Computed values

| Formula | Space group | Theory | Calculated bandgap [eV] |
|---|---|---|---|
| Mg2BeS3 | Cc | HSEsol+SOC | 4.19 |